Simulation summary

r²SCAN on r²SCAN+rVV10 geometries gives a Mg atom (bonded to 5 O of the surface) of the adsorbed product of the step O-H* + O-Mg(C5H5)* → (O)2Mg* + CpH (earlier: MgCp2 binds at O-H and loses Cp as CpH) on amorphous InGaZnO4 with 6.9 OH per nm² (coverage 0.86 per nm²) (remark: one small patch, and a learned potential made the glass; the surface is metastable, as it has a lower form; the product may have lower forms) a Bader charge of Mg (ground state) of 1.70 e, a Bader charge of Mg (with the core hole, counting its charge) of 2.31 e and an adsorbate's gain of Bader electrons with the core hole (which overstates the charge transfer) of 0.38.